zinc-blende GaP in F-43m, Te on P's site next to a vacancy of P, charge +1, spin 1/2, about C1 symmetry, nucleus: P with 4 Ga at 2.35 to 2.43 Å, 5.78 Å from the atom with the most spin by hybrid DFT (HSE06) (remark: this charge is never the stable one; the isotropic part lacks core polarization) => ³¹P principal hyperfine coupling constant (smallest in magnitude) 107 MHz, middle principal phosphorus-31 HFC value by magnitude 109 MHz, strongest principal phosphorus-31 hyperfine coupling 131 MHz